DFT results

With DFT (LDA), we obtain for ordered Ta$_{1.5}$Nb$_{1.5}$Pb (space group R32) (remark: doubtful: it includes the strain energy of another functional's geometry) a heat of formation of 0.12 eV/atom.
With DFT-PBE, we obtain for ordered CuIn$_{0.5}$Al$_{0.5}$O$_{2}$ (space group Imm2) a heat of formation of -1.55 eV/atom.